Computed values

At the RPBE on r2SCAN+rVV10 geometries level, a ferroelectric o-phase (Pca21) Hf₀.₅Zr₀.₅O₂ (001) layer between two grounded W (110) contacts (8 cation planes thick, ordered alloy, bcc W strained to fit the film, abrupt single-domain model, polarization counted from cubic fluorite, polarized from bottom to top, with one added H atom in the top electrode, one per 79 Å², neutral cell) (remark: not checked against measurements) shows a defect formation energy of the additional H, from H₂ at 0 K, without corrections of 0.71 eV.